First-principles data

Crystal; Symmetry; System; Method; Remark; Result
reaction TiCpCl3* → TiCpCl2* + Cl* on Si-terminated TiSi(210) (axes b < c < a); -; -; optB88-vdW//rev-vdW-DF2; the same calculation in rev-vdW-DF2 missed its lab check; "activation energy from the adsorbed reactant 0.12 eV; apparent activation barrier, referenced to the gas-phase reactant -2.05 eV"
cubic Si (elemental silicon); No. 227; La interstitial at the Lomer dislocation, Burgers vector 1/2⟨110⟩, line along ⟨110⟩, glide plane (001), core structure: 5/7 ring, one defect per 15.4 Å of line; HSE06 on r²SCAN geometries; "the same calculation in r2SCAN missed its lab check; the clean core has a lower form, which was corrected for; the crystal between the cell's cores is strongly sheared"; "defect–dislocation interaction energy at defect charge q = +1, with attraction counted as positive 3.95 eV; defect–dislocation interaction energy at defect charge q = 0, with attraction counted as positive 3.91 eV; defect–dislocation interaction energy at defect charge q = -1, with attraction counted as positive 4.10 eV"